Computed values

Q: What does a mean-field microkinetic model on optB88-vdW//rev-vdW-DF2 (worse than guessing on published processes) give for thermal ALD of Ru on Ru(0001) from Ru(hfac)2(CO)2, then CH3CH2I, then H2 (doses: 10 Pa for 2 s then 100 Pa for 10 s then 100 Pa for 10 s, with 5 s purges, hfac: hexafluoroacetylacetonate) (remark: this model missed its lab check; the model has no sink for the precursor's carbon, so any that stays limits growth; self-limited growth, with solid C favoured)?
A: The net GPC (Ru, 200 °C) is 0.37 atoms/nm², the net GPC (Ru, 300 °C) is 0.82 atoms/nm² and the net GPC (Ru, 400 °C) is 0.95 atoms/nm².